First-principles data

NiGa (P2_13) by r2SCAN meta-GGA → shear modulus of elasticity 71 GPa, modulus of elasticity in tension 186 GPa
Ti8C4N3 (C2/m) by r2SCAN meta-GGA → shear modulus of elasticity 182 GPa, modulus of elasticity in tension 439 GPa
VPdSi (Pnma) by r2SCAN meta-GGA → shear modulus of elasticity 86 GPa, modulus of elasticity in tension 219 GPa
V12Cu3Ga4AlN4 (R3) by r2SCAN meta-GGA → shear modulus of elasticity 139 GPa, modulus of elasticity in tension 345 GPa
MnCoB4 (Pmn21) by r2SCAN meta-GGA → shear modulus of elasticity 239 GPa, modulus of elasticity in tension 573 GPa
CoZn (R-3m) by r2SCAN meta-GGA → shear modulus of elasticity 49 GPa, modulus of elasticity in tension 133 GPa
Mo3Co4ZnGe4 (I-42m) by r2SCAN+rVV10 → shear modulus of elasticity 97 GPa, modulus of elasticity in tension 250 GPa
Ti3O5 (Cmc21) by r2SCAN+U → shear modulus of elasticity 68 GPa, modulus of elasticity in tension 182 GPa
SrMg2Se4 (Immm) by r2SCAN+rVV10 → shear modulus of elasticity 24 GPa, modulus of elasticity in tension 62 GPa
Fe3Al2Ge (P6_3/mmc) by r2SCAN meta-GGA → shear modulus of elasticity 75 GPa, modulus of elasticity in tension 192 GPa
Fe2O(SO4)2·8H2O (P-1) by r2SCAN+U → shear modulus of elasticity 8 GPa, modulus of elasticity in tension 20 GPa
SrCaNd2Co4 (Pm) by r2SCAN meta-GGA → shear modulus of elasticity 15 GPa, modulus of elasticity in tension 40 GPa
MgOs2O6 (C2/m) by r2SCAN meta-GGA → shear modulus of elasticity 98 GPa, modulus of elasticity in tension 245 GPa
Fe9Co4 (I4/m) by r2SCAN meta-GGA → shear modulus of elasticity 98 GPa, modulus of elasticity in tension 252 GPa
Hf3Fe2CuSn3 (P-62m) by r2SCAN meta-GGA → shear modulus of elasticity 66 GPa, modulus of elasticity in tension 169 GPa
VPt3 (Pm-3m) by DFT-LDA → shear modulus of elasticity 130 GPa, modulus of elasticity in tension 339 GPa
Cu10Fe2Sc11ZrO25N (Pm) by r2SCAN+U → shear modulus of elasticity 47 GPa, modulus of elasticity in tension 128 GPa
MgSe (P-43m) by r2SCAN meta-GGA → shear modulus of elasticity 15 GPa, modulus of elasticity in tension 37 GPa
MgCrSb (P4/nmm) by r2SCAN+rVV10 → shear modulus of elasticity 34 GPa, modulus of elasticity in tension 86 GPa
C15 LaPt2 (Fd-3m) by r2SCAN meta-GGA → shear modulus of elasticity 65 GPa, modulus of elasticity in tension 171 GPa
K3Mn5Al2TiO16 (P-1) by r2SCAN+rVV10 → shear modulus of elasticity 38 GPa, modulus of elasticity in tension 101 GPa
Mg5Ta3N8 (R-3m) by r2SCAN meta-GGA → shear modulus of elasticity 156.8 GPa, modulus of elasticity in tension 377 GPa
Cs4(CN)Br3 (Aem2) by r2SCAN meta-GGA → shear modulus of elasticity 7 GPa, modulus of elasticity in tension 19 GPa
Fe12ThO20 (F23) by r2SCAN meta-GGA → shear modulus of elasticity 28 GPa, modulus of elasticity in tension 72 GPa